Computed values

## WCr in Pm-3m, (110) surface, 6.4 Å film
LDA results
remark: doubtful: it includes the strain energy of another functional's geometry
surface energy γ: 3.7 J/m²

## Ti2VSi2Ge in Cmmm, (010)-oriented surface, 12.8 Å thick layer
r²SCAN results
surface energy γ: 1.1 J/m²

## PbHg4Se5 in Imm2, (100)-oriented surface, 4.4 Å thick layer
HSE06 results
surface energy γ: 0.1 J/m²

## BaSrZnAl in R3m, (11-20)-oriented surface, 8.9 Å thick layer
r2SCAN+SOC results
remark: doubtful: it includes the strain energy of another functional's geometry
surface energy γ: 0.6 J/m²

## SrPdIn in P-62m, (10-10)-oriented surface, 6.5 Å thick layer
GGA-PBEsol results
surface energy γ: 0.8 J/m²

## Tb2Fe2CSi2 in C2/m, (010)-oriented surface, 5.8 Å thick layer
GGA-PBEsol results
surface energy γ: 2.4 J/m²

## Zn2WO4 in C2/c, (001)-oriented surface, 6.5 Å thick layer
HSE06 results
remark: doubtful: the cells may differ in a second way, such as a distortion that only some of them made, so their differences needn't come from the stated change
surface energy γ: 0.7 J/m²

## ordered Mg1.5Zn0.5In in P4/mmm, (110)-oriented surface, 6.7 Å thick layer
GGA-PBEsol results
surface energy γ: 0.7 J/m²

## YCu2Zn in Pnma, (100) surface, 10.2 Å film
HSE12+SOC results
remark: doubtful: it includes the strain energy of another functional's geometry
surface energy γ: 1.4 J/m²

## Ag2Al in C2/c, (100)-oriented surface, 14.2 Å thick layer
PET-MAD-S 1.6 (machine-learned potential) results
surface energy γ: 1.1 J/m²

## Ga4AlP3Sb2 in Cm, (010) surface, 8.1 Å film
optPBE-vdW results
remark: doubtful: it includes the strain energy of another functional's geometry
surface energy γ: 0.7 J/m²

## Ba5AuAg4 in P4/mmm, (110)-oriented surface, 11.3 Å thick layer
r²SCAN results
surface energy γ: 0.5 J/m²

## FeCo4 in R-3m, (0001)-oriented surface, 4.0 Å thick layer
PBEsol+SOC results
surface energy γ: 2.9 J/m²

## CsRbLa2O4 in P-6m2, (11-20) surface, 3.7 Å film
LDA results
remark: doubtful: it includes the strain energy of another functional's geometry
surface energy γ: 0.6 J/m²

## BaMgZnGa2 in I-4m2, (100)-oriented surface, 6.8 Å thick layer
LDA results
remark: doubtful: it includes the strain energy of another functional's geometry
surface energy γ: 1.0 J/m²

## ZrSbSe in Immm, (100) surface, 9.4 Å film
HSE06 results
remark: doubtful: it includes the strain energy of another functional's geometry
surface energy γ: 1.1 J/m²

## SnNb2O6 in C2/c, (001) surface, 5.6 Å film
HSE06 results
remark: doubtful: the cells may differ in a second way, such as a distortion that only some of them made, so their differences needn't come from the stated change
surface energy γ: 0.3 J/m²

## Ti2CoGa in P4/mmm, (110)-oriented surface, 5.9 Å thick layer
LDA results
remark: doubtful: it includes the strain energy of another functional's geometry
surface energy γ: 2.0 J/m²

## WMo2CrN4 in P-6m2, (11-20) surface, 4.2 Å film
PET-OMat-S (machine-learned potential) results
surface energy γ: 2.2 J/m²

## PdAu3Sn6 in P3m1, (11-20)-oriented surface, 4.5 Å thick layer
r²SCAN results
surface energy γ: 0.6 J/m²

## MgZrPdZn in F-43m, (110)-oriented surface, 13.7 Å thick layer
r2SCAN+SOC results
surface energy γ: 1.5 J/m²

## ordered InP0.5As0.5 in P-6m2, (11-20)-oriented surface, 5.8 Å thick layer
PET-MAD-S 1.6 (machine-learned potential) results
surface energy γ: 0.5 J/m²

## SnCoGe in F-43m, (110)-oriented surface, 6.2 Å thick layer
r2SCAN+rVV10 results
surface energy γ: 1.2 J/m²

## TaAu5 in Amm2, (010)-oriented surface, 5.6 Å thick layer
r²SCAN results
remark: doubtful: the cells may differ in a second way, such as a distortion that only some of them made, so their differences needn't come from the stated change
surface energy γ: 0.9 J/m²